When the (110) surface plane of Sc5Ru4Au (P4/mmm) (9.1 Å thick layer) is calculated with r2SCAN, the calculated band-gap energy is 0.00 eV.

When the (11-20) surface plane of ScVO3 (R-3) (5.1 Å thick layer) is calculated with HSE06 (remark: doubtful), the calculated band-gap energy is 0.72 eV.

We ran r²SCAN+SOC on the (010) surface plane of BaRh2In5 (Immm) (19.5 Å thick layer) and found that its calculated band-gap energy is 0.00 eV.

We ran LDA on the (001) surface plane of NpN (Fm-3m) (4.8 Å thick layer) and found that its calculated band-gap energy is 0.00 eV. Measurements on bulk NpN (NaCl type, Fm-3m) find a band gap of 0 eV (metallic, no gap).

We ran r2SCAN on Zn3Sn2SiO9 (C2) and found that its calculated band-gap energy is 1.42 eV.

When the (100) surface plane of V3Co7 (C2/m) (18.6 Å thick layer) is calculated with HSE06, the calculated band-gap energy is 0.00 eV.

When WMoS2Te2 (Pm) is calculated with TASK, the calculated band-gap energy is 0.83 eV.

We ran HSE06 on KAuSe (Cmcm) and found that its calculated band-gap energy is 2.76 eV.